DFT results

r2SCAN+rVV10 run on a bilayer of GaSe-type Ga2SSe (S-Ga-Ga-Se from the bottom) on H-MoTe2 sliding from AbA BaaB to AbA CbbC stacking, sites lettered from the bottom, anions in capitals, strained to a common lattice (remark: not checked against measurements; the shear stress is rough) finished: peak interlayer shear stress (out of AbA BaaB stacking) = 372 MPa
r2SCAN+rVV10 run on a bilayer of MoSiGeN4 (N-Ge-N-Mo-N-Si-N from the bottom) on MoSiGeN4 (N-Si-N-Mo-N-Ge-N from the bottom) sliding from AbBcBbA BaAcAaB to AbBcBbA CbBaBbC stacking, sites lettered from the bottom, anions in capitals (remark: not checked against measurements) finished: peak interlayer shear stress (out of AbBcBbA BaAcAaB stacking) = 1137 MPa